{"formula": "monolayer InSe on a polar monolayer of α-In2Se3-type Al2Te3", "case": "1×1 on 1×1 cells, the polar layer strained to fit, the polar layer's dipole towards InSe, which lies on its fourfold side", "xc": "HSE06 on r2SCAN+rVV10 geometries", "remark": "not checked against measurements", "valence band maximum relative to the vacuum above (at 0.26 of the way from Γ to M) [eV]": -4.438, "share of the valence band maximum on layer 1 from the bottom [%]": 100, "share of the valence band maximum on layer 2 from the bottom [%]": 0.00, "conduction band minimum relative to the vacuum above (at Γ) [eV]": -4.022, "share of the conduction band minimum on layer 1 from the bottom [%]": 6, "share of the conduction band minimum on layer 2 from the bottom [%]": 94}
{"formula": "H-MoSTe/WSe2 van der Waals bilayer (AbA CaC, upper layer ordered Te-Mo-S from the interface)", "case": "stacking listed bottom to top, anions in uppercase, layers strained to a common in-plane lattice constant", "xc": "rev-vdW-DF2 with spin-orbit coupling", "remark": "not checked against measurements", "valence band maximum relative to the vacuum above (at 0.06 of the way from Γ to K) [eV]": -6.143, "share of the valence band maximum on layer 1 from the bottom [%]": 2, "share of the valence band maximum on layer 2 from the bottom [%]": 98, "conduction band minimum relative to the vacuum above (at 0.59 of the way from Γ to K) [eV]": -5.231, "share of the conduction band minimum on layer 1 from the bottom [%]": 56, "share of the conduction band minimum on layer 2 from the bottom [%]": 44}
{"formula": "5-layer stack of MoS2 in AbA CaC AbA CaC AcA stacking", "case": "registry given bottom first, anions in caps", "xc": "rev-vdW-DF2", "remark": "not checked against measurements", "valence band maximum relative to the vacuum above [eV]": -5.497, "conduction band minimum relative to the vacuum above [eV]": -4.559}
{"formula": "AbC BcA stacking configuration of the parallel PtSe2-on-ZrS2 bilayer", "case": "stacking listed bottom to top, anions in uppercase, layers strained to a common in-plane lattice constant", "xc": "rev-vdW-DF2", "remark": "not checked against measurements", "valence band maximum relative to the vacuum above [eV]": -5.804, "conduction band minimum relative to the vacuum above [eV]": -5.366}
{"formula": "4-layer stack of H-MoTe2 in AbA BcB CaC AbA stacking", "case": "registry given bottom first, anions in caps", "xc": "rev-vdW-DF2 with spin-orbit coupling", "remark": "not checked against measurements", "valence band maximum relative to the vacuum above (at K) [eV]": -4.956, "share of the valence band maximum on layer 1 from the bottom [%]": 0.00, "share of the valence band maximum on layer 2 from the bottom [%]": 0.00, "share of the valence band maximum on layer 3 from the bottom [%]": 2, "share of the valence band maximum on layer 4 from the bottom [%]": 98, "conduction band minimum relative to the vacuum above (at 0.60 of the way from Γ to K) [eV]": -4.229}
{"formula": "a 5-layer stack of BN in Ab Ca Bc Ab Ba stacking", "case": "sites lettered from the bottom, anions in capitals", "xc": "LDA", "remark": "not checked against measurements", "valence band maximum relative to the vacuum above [eV]": -6.134, "conduction band minimum relative to the vacuum above [eV]": -2.250}
{"formula": "an antiparallel bilayer of SnSe2 on GaSe in AbbA CbA stacking", "case": "sites lettered from the bottom, anions in capitals, strained to a common lattice", "xc": "optB86b-vdW", "remark": "not checked against measurements", "valence band maximum relative to the vacuum above [eV]": -5.848, "conduction band minimum relative to the vacuum above [eV]": -5.350}
{"formula": "parallel bilayer of CdI2-type CaCl2 on InSe in AbbA BcA stacking", "case": "stacking listed bottom to top, anions in uppercase, layers strained to a common in-plane lattice constant", "xc": "rev-vdW-DF2 with spin-orbit coupling", "remark": "not checked against measurements", "valence band maximum relative to the vacuum above (at 0.19 of the way from Γ to K) [eV]": -5.979, "share of the valence band maximum on layer 1 from the bottom [%]": 97, "share of the valence band maximum on layer 2 from the bottom [%]": 3, "conduction band minimum relative to the vacuum above (at Γ) [eV]": -4.538, "share of the conduction band minimum on layer 1 from the bottom [%]": 97, "share of the conduction band minimum on layer 2 from the bottom [%]": 3}
{"formula": "a 4-layer stack of WS2 in AbA BaB AcA CaC stacking", "case": "sites lettered from the bottom, anions in capitals", "xc": "optB86b-vdW", "remark": "not checked against measurements", "valence band maximum relative to the vacuum above [eV]": -5.382, "conduction band minimum relative to the vacuum above [eV]": -4.246}
{"formula": "AcBbA BcCaB-stacked α-In2Se3 bilayer with the fourfold-coordinated sides facing inward", "case": "-1% equibiaxial strain, bottom-up stacking notation, uppercase anions", "xc": "rev-vdW-DF2", "remark": "not checked against measurements; a layer's own planes slip at some shifts, so it may keep its form only by symmetry", "valence band maximum relative to the vacuum above [eV]": -6.416, "conduction band minimum relative to the vacuum above [eV]": -5.952}
{"formula": "a bilayer of MoSSe (S-Mo-Se from the bottom) on MoSSe (Se-Mo-S from the bottom) in AbA CbC stacking", "case": "sites lettered from the bottom, anions in capitals", "xc": "rev-vdW-DF2 with spin-orbit coupling", "remark": "not checked against measurements", "valence band maximum relative to the vacuum above (at Γ) [eV]": -4.845, "share of the valence band maximum on layer 1 from the bottom [%]": 50, "share of the valence band maximum on layer 2 from the bottom [%]": 50, "conduction band minimum relative to the vacuum above (at 0.55 of the way from Γ to K) [eV]": -3.917, "share of the conduction band minimum on layer 1 from the bottom [%]": 50, "share of the conduction band minimum on layer 2 from the bottom [%]": 50}
{"formula": "antiparallel SnSe2/ZrSe2 heterobilayer with AbC BaC stacking (SnSe2 on top)", "case": "stacking listed bottom to top, anions in uppercase, layers strained to a common in-plane lattice constant", "xc": "LDA", "remark": "not checked against measurements", "valence band maximum relative to the vacuum above [eV]": -5.805, "conduction band minimum relative to the vacuum above [eV]": -5.544}
{"formula": "1L-NbOI2 (NbOI2-type)", "case": "-2% in-plane biaxial strain, relaxed starting from a polar phase", "xc": "LDA", "remark": "not checked against measurements; it has no polar well", "valence band maximum relative to the vacuum above [eV]": -5.266, "conduction band minimum relative to the vacuum above [eV]": -4.725}
{"formula": "bilayer of WSSe (S-W-Se from the bottom) on MoSSe (S-Mo-Se from the bottom) in AbA BaB stacking", "case": "stacking listed bottom to top, anions in uppercase, layers strained to a common in-plane lattice constant", "xc": "optB86b-vdW", "remark": "not checked against measurements", "valence band maximum relative to the vacuum above [eV]": -4.647, "conduction band minimum relative to the vacuum above [eV]": -3.531}
{"formula": "an antiparallel bilayer of HfSe2 in AbC AcB stacking", "case": "sites lettered from the bottom, anions in capitals", "xc": "rev-vdW-DF2 with spin-orbit coupling", "remark": "not checked against measurements", "valence band maximum relative to the vacuum above (at Γ) [eV]": -5.389, "share of the valence band maximum on layer 1 from the bottom [%]": 79, "share of the valence band maximum on layer 2 from the bottom [%]": 21, "conduction band minimum relative to the vacuum above (at M) [eV]": -5.168, "share of the conduction band minimum on layer 1 from the bottom [%]": 3, "share of the conduction band minimum on layer 2 from the bottom [%]": 97}
{"formula": "parallel bilayer of PtS2 on H-MoTe2 in AbA CaB stacking", "case": "stacking listed bottom to top, anions in uppercase, layers strained to a common in-plane lattice constant", "xc": "HSE06 on r2SCAN+rVV10 geometries", "remark": "not checked against measurements", "valence band maximum relative to the vacuum above (at K) [eV]": -5.325, "share of the valence band maximum on layer 1 from the bottom [%]": 99, "share of the valence band maximum on layer 2 from the bottom [%]": 1, "conduction band minimum relative to the vacuum above (at 0.70 of the way from Γ to K) [eV]": -4.366, "share of the conduction band minimum on layer 1 from the bottom [%]": 5, "share of the conduction band minimum on layer 2 from the bottom [%]": 95}